Simulation summary

crystal	space group	case	method	lattice constant a [Å]	lattice constant c [Å]
HfTiN2	P4/mmm	under +2% of biaxial strain in the (001) plane	DFT-PBEsol	3.158	4.338